Calculated properties

| crystal | system | theory | remark | result |
|---|---|---|---|---|
| zinc blende AlN with Cr on 33.3% of the cation sites | stress-free, one quasi-random Al32Cr16N48 cell | PBEsol | not checked against measurements; a structure has almost no gap, so the k-mesh may be too coarse; an electronic state is unsure | energy relative to the wurtzite-type (B4) structure -36.0 meV per formula unit |
| non-crystalline InGaZnO<sub>4</sub> formed by cooling at 270 kelvin per picosecond | O atom (neighbours Ga at 1.87 Å (which has 4 O), Zn at 1.95 Å (4 O), Zn at 1.95 Å (3 O), Zn at 2.22 Å (5 O); 3.2 Å from the defect) at an O vacancy (charge +1; the missing O was bonded to 1 In and 2 Zn; nearest metals Zn at 1.9 Å, Zn at 2.0 Å, In at 2.7 Å, Ga at 3.6 Å and Zn at 3.6 Å) | LAK on r2SCAN geometries | not checked against measurements; a learned potential made the glass; this form is never the stable one in HSE06 | ¹⁷O a<sub>iso</sub> -34.4 MHz; oxygen-17 principal hyperfine parameter A of smallest magnitude -29.1 MHz; intermediate-magnitude principal value of the ¹⁷O hyperfine tensor -29.2 MHz; oxygen-17 principal hyperfine parameter A of largest magnitude -44.8 MHz |
| third transition state in the aqueous cleavage of the Ge-O bond of GeF3-OSiH3 (a cluster model of SiGe's oxide) by HF2⁻ | 3 further explicit waters, etchant at 1 mol/L, associative path; at this point: H transfer | ωB97M-V/SMD//B3LYP-D4 | - | Wiberg bond order (WBO) of the germanium–oxygen bond to the leaving group 0.46; IAO net charge q(Ge) of the central atom 1.87 e; IAO atomic charge on the departing O atom -0.88 e |
| Ni_4 cluster on hydroxylated α-Al<sub>2</sub>O<sub>3</sub>(0001) with 15.3 bridging OH groups per nm² | lowest-energy flat-lying configuration | r2SCAN+rVV10 | may include a change of the surface itself; the flat form isn't level | shortest Ni-Ni bond length in the cluster 2.28 angstrom; shortest adsorbate–O(surface) distance 2.04 angstrom; total Bader charge of the cluster 0.05 e; net spin magnetization of the cluster by Hirshfeld partitioning 5.7 Bohr magnetons; cluster–support adhesion energy, E<sub>adh</sub> (gas-phase cluster fixed in the adsorbed geometry as reference, positive for binding) 2.41 eV |
| gaseous SiMe2(iBu)⁺ | singlet, cation of: isobutyldimethylsilicon | ωB97X-D3(BJ) | - | shortest center-to-ligand Si-C distance 1.828 angstrom; largest Si–C separation between centre and ligand 1.836 angstrom; C-Si-C bond angle (min.) 119 °; largest C–Si–C bond angle 122 ° |
| gas-phase reaction SnH3(CF3) → SnH2(CF3) + H | - | ωB97M-V//PBE0-D3(BJ) | - | bond dissociation enthalpy at 298 K 317.9 kJ mol⁻¹; Gibbs free energy change of the reaction at 298 K and 1 bar 280 kJ mol⁻¹; Gibbs free energy change of the reaction at 500 K and 1 bar 254 kJ mol⁻¹; Gibbs free energy change of the reaction at 700 K and 1 bar 228 kJ mol⁻¹ |
| ZrO<sub>2</sub> (polar orthorhombic, No. 29) doped with In and Nb on 6.25% and 6.25% of the cation sites respectively | at zero stress, single quasirandom Zr<sub>28</sub>In<sub>2</sub>Nb<sub>2</sub>O<sub>64</sub> supercell without domain walls, tensor axes: 1 long axis, 3 along P (P = 0 in fluorite) | LDA | not checked against measurements | C44 84 GPa; C55 88 GPa; C66 125 GPa |
| TS2 for cleavage of the Zr–O bond of the ZrO<sub>2</sub> model cluster Zr(OH)<sub>3</sub>-OZr(OH)<sub>3</sub> by NH<sub>3</sub> in water | 3 further explicit waters, etchant at 1 mol/L, a path on which the metal first binds the new group; at this point: Zr-O breaks | ωB97M-V/SMD//B3LYP-D4 | - | Wiberg bond order (WBO) of the zirconium–oxygen bond to the leaving group 0.06; IAO net charge q(Zr) of the central atom 1.78 e; IAO atomic charge on the departing O atom -0.87 e |